r²SCAN+rVV10 predicts that wz-AlN with a cation-site Cr concentration of 50% (relaxed lattice parameters and positions (zero stress), one Al24Cr24N48 SQS, no configurational averaging) (remark: not checked against measurements; an electronic state is unsure) has a lattice constant a of 3.263 Å and a lattice constant c of 4.604 Å.